Calculations on In3Ag2RhLa3 (#189) with DFT-r2SCAN yield an average DOS within approximately ±0.2 eV of the Fermi level of 0.896 states/eV per atom.
Calculations on an Ag2Ca3Ba2(110) slab (#12) (12.6 Å thick) with DFT-r2SCAN yield an average DOS within approximately ±0.2 eV of the Fermi level of 0.957 states/eV per atom.
Calculations on the (110) surface of Ba4PtAg2 (C2/m) (13.5 Å film) with SG4 yield an average DOS within approximately ±0.2 eV of the Fermi level of 0.650 states/eV per atom.
With r²SCAN+SOC, we obtain for Zn3Zr (#194) an average DOS within approximately ±0.2 eV of the Fermi level of 0.382 states/eV per atom.
Calculations on the (001) surface of Au3GaSn (P21/m) (8.6 Å film) with DFT-HSE06 yield an average DOS within approximately ±0.2 eV of the Fermi level of 0.348 states/eV per atom.
Calculations on Rh4Ru (#87) with DFT-r2SCAN yield an average DOS within approximately ±0.2 eV of the Fermi level of 1.168 states/eV per atom.
With HISS, we obtain for the (010) surface of AgCu2AuSn2 (Cmcm) (12.6 Å film) an average DOS within approximately ±0.2 eV of the Fermi level of 0.232 states/eV per atom.
With DFT-PBEsol, we obtain for an Ir2Fe(11-20) slab (#164) (4.0 Å thick) an average DOS within approximately ±0.2 eV of the Fermi level of 1.374 states/eV per atom, a spin polarization near the Fermi level of -7.60 % and a maximum atom-resolved spin moment of 2.540 μB.
With DFT-PBEsol, we obtain for a ZnTi5Sb2(101) slab (#140) (9.2 Å thick) an average DOS within approximately ±0.2 eV of the Fermi level of 1.204 states/eV per atom.
Calculations on a (100)-oriented slab of Sn2Al2Ba3 (thickness ≈ 11 Å, In substituted for the outermost Al) with HISS yield an average DOS within approximately ±0.2 eV of the Fermi level of 0.865 states/eV per atom.
Calculations on a SnVS4(110) slab (#74) (7.4 Å thick) with r²SCAN+rVV10 yield an average DOS within approximately ±0.2 eV of the Fermi level of 0.213 states/eV per atom and a maximum atom-resolved spin moment of 1.587 μB.
Calculations on a Pd2BaP4(100) slab (#139) (6.8 Å thick) with DFT-PBEsol yield an average DOS within approximately ±0.2 eV of the Fermi level of 0.211 states/eV per atom.